Computed values

[HSE06+D3] AlInSi2O6 (P312, no. 149) (remark: doubtful: the cell is unstable against strain in DFT): stiffness matrix element C11 = 271.0 GPa, stiffness matrix element C12 = 103.2 GPa, stiffness matrix element C13 = -0.21 GPa, stiffness matrix element C33 = 12.37 GPa, stiffness matrix element C44 = -8.45 GPa